Calculated properties

| compound | symmetry | functional | calculated electronic gap Eg in the Hubbard-I treatment, where it is closed or a 4f state defines it [eV] |
|---|---|---|---|
| CaCeP2 | I41/amd | PBEsol with Hubbard-I f levels | 0.00 |